| Crystal | Symmetry | Case | Theory | Result |
|---|---|---|---|---|
| WPd4 intermetallic | I4/m, no. 87 | - | PBEsol | near-Fermi-level density of states (DOS, window half-width ≈ 0.4 eV) 0.693 states/eV per atom |
| Y2Pt4PbGe (yttrium platinum lead germanide) | P-6m2, no. 187 | superlattice period 2 + 2 | PET-OMat-S (machine-learned potential) | shear modulus (VRH average) 31.17 GPa; Young's modulus (Voigt–Reuss–Hill average) 85.93 GPa; Poisson's ratio (Voigt–Reuss–Hill average) 0.378; longitudinal wave speed cL in a polycrystal 3.549 km s⁻¹; transverse wave speed cT in a polycrystalline solid 1.570 km s⁻¹; elastic Debye temperature θD 193.3 K |